Simulation summary

[DFT-r2SCAN] Mg₄Au₅Bi in P4/mmm: R at λ = 450 nm = 76 %, R at λ = 550 nm = 78 %, R at λ = 633 nm = 79 %, R at λ = 650 nm = 79 %
[DFT-r2SCAN] Y₂Ni₂Au in P4/mbm: R at λ = 450 nm = 55 %, R at λ = 550 nm = 58 %, R at λ = 633 nm = 59 %, R at λ = 650 nm = 59 %
[DFT-r2SCAN] Sr₂Zn₃Al₄Ge in P-4m2: R at λ = 450 nm = 57 %, R at λ = 550 nm = 55 %, R at λ = 633 nm = 58 %, R at λ = 650 nm = 57 %
[DFT-r2SCAN] Hf₃TaN in Pmn2₁: R at λ = 450 nm = 52 %, R at λ = 550 nm = 54 %, R at λ = 633 nm = 51 %, R at λ = 650 nm = 51 %
[DFT-r2SCAN] LaY₂Al₉ in R-3m: R at λ = 450 nm = 63 %, R at λ = 550 nm = 62 %, R at λ = 633 nm = 66 %, R at λ = 650 nm = 66 %
[DFT-r2SCAN] Cu₈Se₃S₃ in R-3m: R at λ = 450 nm = 26 %, R at λ = 550 nm = 17 %, R at λ = 633 nm = 6 %, R at λ = 650 nm = 10 %
[DFT-r2SCAN] TiZn₂Ga in P4/mmm: R at λ = 450 nm = 44 %, R at λ = 550 nm = 50 %, R at λ = 633 nm = 48 %, R at λ = 650 nm = 48 %
[DFT-r2SCAN] NaCaRh₄Ge₄ in P4/mmm: R at λ = 450 nm = 45 %, R at λ = 550 nm = 48 %, R at λ = 633 nm = 53 %, R at λ = 650 nm = 52 %
[r2SCAN+rVV10] Y4AsTe3 in Cmmm: R at λ = 450 nm = 22 %, R at λ = 550 nm = 20 %, R at λ = 633 nm = 21 %, R at λ = 650 nm = 24 %
[DFT-r2SCAN] MgAl5S8 in F-43m: R at λ = 450 nm = 16 %, R at λ = 550 nm = 12 %, R at λ = 633 nm = 7 %, R at λ = 650 nm = 6 %
[DFT-r2SCAN] Ti2MnPtSb2 in R3m: R at λ = 450 nm = 47 %, R at λ = 550 nm = 47 %, R at λ = 633 nm = 45 %, R at λ = 650 nm = 45 %
[DFT-r2SCAN] RuIrPd in P3m1: R at λ = 450 nm = 73 %, R at λ = 550 nm = 74 %, R at λ = 633 nm = 77 %, R at λ = 650 nm = 77 %
[DFT-r2SCAN] Ag4InGa4 in P42/nmc: R at λ = 450 nm = 73 %, R at λ = 550 nm = 74 %, R at λ = 633 nm = 74 %, R at λ = 650 nm = 74 %
[DFT-r2SCAN] La₂Mg₄NiRh in Amm2: R at λ = 450 nm = 57 %, R at λ = 550 nm = 59 %, R at λ = 633 nm = 58 %, R at λ = 650 nm = 57 %
[DFT-r2SCAN] Zn₂In₃Ga₄ in C2/m: R at λ = 450 nm = 86 %, R at λ = 550 nm = 86 %, R at λ = 633 nm = 87 %, R at λ = 650 nm = 87 %
[DFT-r2SCAN] Mg₄Zn₃ in R-3: R at λ = 450 nm = 83 %, R at λ = 550 nm = 82 %, R at λ = 633 nm = 79 %, R at λ = 650 nm = 81 %